At the r²SCAN+SOC level, a neutral C interstitial in tetragonal Pd3Al in I4/mcm (32-atom cell) shows a density of states within about 0.4 eV of the Fermi energy of 0.367 states/eV per atom.
At the rVV10 level, tetragonal MgScCo4B4 in P4/mmm shows a density of states within about 0.4 eV of the Fermi energy of 0.421 states/eV per atom.
According to PBEsol, triclinic BaPd2SnSb in P-1 has a density of states within about 0.4 eV of the Fermi energy of 0.519 states/eV per atom.
According to r²SCAN+D3(BJ), Sr2Cu7AgAs4 in Cc (far pair) has a density of states within about 0.4 eV of the Fermi energy of 0.213 states/eV per atom and a pair interaction energy (negative = attractive) of 0.038 eV.
According to PBEsol, tetragonal Rh2Co12NiPt in I4/mmm has a density of states within about 0.4 eV of the Fermi energy of 1.264 states/eV per atom, a DOS spin polarization near E_F of -43.23 %, a maximum spin magnetic moment on a single atom of 1.661 μ_B and a mixing enthalpy with respect to P4/mmm RhCo6Pt and P4/mmm RhCo6Ni of 3.029 meV/atom.
At the HSE06 level, a Cd-for-In substitution in cubic ScPtPdIn in F-43m (1 in 8) shows a density of states within about 0.4 eV of the Fermi energy of 0.386 states/eV per atom.
At the HSE06 level, a neutral missing C atom in cubic MgY3C in Pm-3m (40-atom cell) shows a density of states within about 0.4 eV of the Fermi energy of 0.745 states/eV per atom.
According to r²SCAN+SOC, hexagonal Zr2S in P6_3/mmc has a density of states within about 0.4 eV of the Fermi energy of 0.475 states/eV per atom.
At the HSE06 level, a neutral B interstitial in orthorhombic AuAg4In7 in Amm2 (24-atom cell) shows a density of states within about 0.4 eV of the Fermi energy of 0.297 states/eV per atom.
According to r2SCAN, a Cu-for-Pt substitution in cubic YPtPdIn in F-43m (1 in 8) has a density of states within about 0.4 eV of the Fermi energy of 0.458 states/eV per atom.
According to HSE06, a neutral Pd-on-Mn antisite in MnPd2Ga in P4/mmm (32-atom cell) has a density of states within about 0.4 eV of the Fermi energy of 0.259 states/eV per atom, a DOS spin polarization near E_F of -12.29 %, a total spin magnetic moment of the cell of 32.33 μ_B and a maximum spin magnetic moment on a single atom of 4.407 μ_B.
At the HSE06 level, a Sr-for-La substitution (14-fold site) in trigonal La2Pd3NiGa2 in P3m1 (1 in 8) shows a density of states within about 0.4 eV of the Fermi energy of 0.451 states/eV per atom.
At the r2SCAN level, a Sb-for-Ge substitution in A15 Mo3Ge in Pm-3n (1 in 8) shows a density of states within about 0.4 eV of the Fermi energy of 0.492 states/eV per atom.
At the HSE06 level, monoclinic Ba2ScP2 in C2/c shows a density of states within about 0.4 eV of the Fermi energy of 0.528 states/eV per atom.
According to HSE06, tetragonal ordered W0.1Mo0.9 in P4/mmm has a density of states within about 0.4 eV of the Fermi energy of 0.461 states/eV per atom.
According to r2SCAN, a neutral Ca-on-La antisite in tetragonal BaCa2LaNi in P4/mmm (30-atom cell) has a density of states within about 0.4 eV of the Fermi energy of 0.895 states/eV per atom.
According to r²SCAN+SOC, As substituting for P in BaIr8P4 in P-1 (1 in 8) has a density of states within about 0.4 eV of the Fermi energy of 0.396 states/eV per atom.
According to r2SCAN, Al substituting for Ge in CaLaPd4Ge2 in P-6m2 (1 in 8) has a density of states within about 0.4 eV of the Fermi energy of 0.529 states/eV per atom.
At the PBEsol level, a neutral missing La atom (13-fold site) in tetragonal CaLa2Zn in P4mm (32-atom cell) shows a density of states within about 0.4 eV of the Fermi energy of 1.123 states/eV per atom.
At the PBEsol level, hexagonal Ru2IrCo in P-6m2 shows a density of states within about 0.4 eV of the Fermi energy of 1.069 states/eV per atom, a DOS spin polarization near E_F of 0.55 % and a maximum spin magnetic moment on a single atom of 0.981 μ_B.
At the LDA level, a neutral missing Se atom (site 1 of 3) in rhombohedral La8P3Se5 in R-3m (32-atom cell) shows a density of states within about 0.4 eV of the Fermi energy of 0.448 states/eV per atom.
At the r2SCAN level, a Cd-for-In substitution in rock-salt indium(III) arsenide (1 in 16) (remark: doubtful: this method may have relaxed the cell to another structure than the given one) shows a density of states within about 0.4 eV of the Fermi energy of 0.517 states/eV per atom.
At the HSE06 level, a neutral missing Ba atom (next to 2 Rh) in orthorhombic Ba5RhAu2 in Pbam (32-atom cell) shows a density of states within about 0.4 eV of the Fermi energy of 0.555 states/eV per atom.
At the OFR2 level, monoclinic ordered BaMgAuSi0.5Ge1.5 in C2 shows a density of states within about 0.4 eV of the Fermi energy of 0.281 states/eV per atom.
At the r2SCAN level, an In-for-Pd substitution (4-fold site) in orthorhombic Y2Pd3RhGe4 in C222 (1 in 9) shows a density of states within about 0.4 eV of the Fermi energy of 0.477 states/eV per atom.
According to r2SCAN, WC-type ruthenium monoboride has a density of states within about 0.4 eV of the Fermi energy of 0.285 states/eV per atom.
According to EV93, linzhiite (iron disilicide) has a density of states within about 0.4 eV of the Fermi energy of 0.398 states/eV per atom.
At the r2SCAN level, tetragonal AgCu5 in P4/mmm shows a density of states within about 0.4 eV of the Fermi energy of 0.281 states/eV per atom.
At the HSE06 level, a neutral native Si interstitial in hexagonal La2RhSi3 in P6/mmm (24-atom cell) shows a density of states within about 0.4 eV of the Fermi energy of 0.300 states/eV per atom.
At the HSE06 level, Ba substituting for Sr in Sr2TiRuO6 in Fm-3m (1 in 8) (remark: doubtful) shows a density of states within about 0.4 eV of the Fermi energy of 0.040 states/eV per atom.
At the r²SCAN+D3(BJ) level, a Si-for-Nb substitution in trigonal NbB2 (niobium diboride) in P-3m1 (1 in 18) shows a density of states within about 0.4 eV of the Fermi energy of 0.316 states/eV per atom.
At the r2SCAN level, a Ba-for-La substitution in monoclinic LaY2AlC in P2/m (1 in 6) shows a density of states within about 0.4 eV of the Fermi energy of 0.543 states/eV per atom.